DFT results

Within HSE06@PBE, a 2D sheet of α-platinum dioxide (P3̄m1) (4-layer-thick film) is found to have an ionization potential of 8.0 eV.
Within r2SCAN meta-GGA, phosphorus on the oxygen site (P_O) (site 1 of 4) in aluminum tantalate (C2/m) (1-in-24 replacement) is found to have a calculated gap between filled and empty levels of 1.442 eV.
the (101̄0) hcp ruthenium surface (7.0 Å slab) was studied in EAM (force field), where its surface energy equals 2.9 J/m².
HgCdBr₄ (C2/m) was studied in PBEsol+D3(BJ), where its hole mass (harmonic mean over directions) equals 0.927 m_e.
Within DFT (PBEsol), the (110) Ti₂ZrN₃ surface (I4/mmm) (4.4 Å slab) is found to have a work function of 2.5 eV.
A (110) film of FeAl (about 8 Å thick) was studied in DFT (PBEsol), where its density of states within about 0.2 eV of the Fermi level equals 0.965 states/eV per atom, its spin polarisation near the Fermi level equals -58.64 % and its largest spin moment on one atom equals 1.950 μB.
Within DFT (PBE), the (112̄0) wurtzite boron nitride surface (8.9 Å slab) is found to have an ionization potential of 6.6 eV.
the (001) TaSTe surface (I4̄m2) (5.2 Å slab) was studied in DFT (PBEsol), where its mean distance to the nearest neighbour equals 2.511 Å, its distance between the film's outermost nuclei equals 3.836 Å and its shortest distance between two atoms equals 2.356 Å.
Aluminum on the hafnium site (Al_Hf) (site 1 of 2) in HfSeS (P3m1) (1-in-8 replacement) was studied in HSEsol (remark: doubtful), where its calculated widest gap near the Fermi level equals 1.046 eV, its net spin moment of the cell equals 0.000 μB and its largest spin moment on one atom equals 0.000 μB.
Within DFT-LDA, the (110) rocksalt lead selenide surface (Fm3̄m) (13.1 Å slab) is found to have an electron affinity of 4.1 eV. When PbSe (Fm-3m) is measured, the electron affinity is 4.2 eV.
Within DFT (PBE), the (100) surface of TiO2(B) (C2/m) (11.8 Å film) is found to have an electron affinity of 4.7 eV. As measured, TiO2 (phase not stated) has an electron affinity of 3.9 eV.
TiLiO₂ (I4₁/amd) was studied in DFT (PBE), where its lattice constant a equals 4.068 Å and its lattice constant c equals 8.500 Å.
Within rSCAN, a neutral cadmium monovacancy (V_Cd) (site 2 of 5) in HgCd₅S₃Te₃ (Pm) (periodic cell with 24 atoms) is found to have a calculated widest gap near the Fermi level of 0.606 eV and a calculated gap between filled and empty levels of 0.606 eV.
Si₃Ge₃N₈ (C2) was studied in B3LYP, where its calculated band gap equals 4.9 eV.
Within optB88-vdW, a sheet of GeSb2S2Te2 (R3m) (2 layers) (remark: doubtful) is found to have a work function of 5.3 eV.
A 2D sheet of Ge₄TeSe₃ was studied in DFT-LDA, where its energy of mixing from GeSe and GeTe as such sheets equals 13.41 meV/atom.
the (001) sodium sulphate-V surface (12.3 Å slab) was studied in PET-OMat-S (machine-learned potential), where its surface energy equals 0.3 J/m².
Within PBE+D3(BJ), GaIn₃N₄ (P4̄3m) (remark: doubtful: it includes the strain energy of another functional's geometry) is found to have an energy of mixing from GaN and InN in the F-43m structure of 28.69 meV/atom.
The (11-20) surface of InF3 (R-3c) (10.8 Å film) was studied in DFT (PBEsol), where its ionization potential equals 9.6 eV.
Within DFT (PBEsol), In₃AlP₄ (P4̄3m) is found to have a lattice constant a of 5.766 Å.
Bromine on the chlorine site (Br_Cl) in lanthanum chloride (P3̄) (1-in-18 replacement) was studied in SevenNet-0 (machine-learned potential), where its substitution energy equals 0.5 eV.
Within r2SCAN+SOC, the (001) surface of W2Mo5 (C2/m) (5.2 Å film) is found to have a calculated band gap of 0.0 eV.
Within DFT (PBE), antimony on the silicon site (Sb_Si) (site 1 of 2) in TiSiC₂ (P3m1) (1-in-8 replacement) is found to have a net spin moment of the cell of 1 μB and a largest spin moment on one atom of 0.088 μB.
Within DFT (PBE), CdMnO2 (Cm) is found to have a density of states within about 0.4 eV of the Fermi level of 0.192 states/eV per atom, a spin polarisation near the Fermi level of 69.18 % and a largest spin moment on one atom of 4.325 μB.